Simulation summary

We ran SevenNet-0 (machine-learned potential) on RuIrO4 (space group Pmn2_1, no. 31) (remark: without LO-TO splitting) and found that its highest optical phonon frequency at Γ is 650 1/cm.
When a 2D form of ScSb3Se4Te2 (uniaxially strained in-plane by +3%, normal to a shortest lattice vector) is calculated with PBEsol (remark: doubtful), the conduction band minimum below the vacuum level is 4.88 eV.
When SrNbNO2 (space group P4mm, no. 99) is calculated with r2SCAN, the volume per atom is 14.0 A^3/atom.
When Co3Ag4Cu5 (space group P3m1, no. 156) is calculated with SevenNet-0 (machine-learned potential), the frequency of the lowest Γ-point optical mode (negative values denote imaginary frequencies) is 20.24 1/cm.
When Zn2Sb2O7 (space group C2/m, no. 12) ([001] axis strained uniaxially by -1.2%) is calculated with r2SCAN50, the calculated smallest direct gap is 6.948 eV.
When MoTa2W5 (space group Pm, no. 6) is calculated with MACE-MPA-0 (machine-learned potential), the bulk modulus B_0 is 332 GPa.
We ran r2SCAN on K3VTe4 (space group I-43m, no. 217) and found that its calculated electronic band gap is 0.76 eV.
We ran r2SCAN on ZrOs2Sn (space group Fm-3m) and found that its heat of formation is -0.31 eV/atom.